[N12] zinc mercury telluride (ZnHg₃Te₄) (Pmn2₁, #31) (remark: doubtful: it includes the strain energy of another functional's geometry): formation energy = -0.20 eV/atom
[DFT-LDA] hafnium zirconium vanadium nitride (Hf₅ZrVN₇) (R3m, #160) (remark: not the ground state; doubtful: it includes the strain energy of another functional's geometry): formation energy = -2.06 eV/atom
[PET-OMat-S (machine-learned potential)] cesium rubidium iodide (CsRb₄I₅) (Immm, #71): formation energy = -1.62 eV/atom
[r2SCAN+D3(BJ)] zirconium tantalum tin selenide (ZrTaSn₂Se₈) (P2/m, #10), two-dimensional (2D) nanosheet, 1-layer-thick film: formation energy = -0.72 eV/atom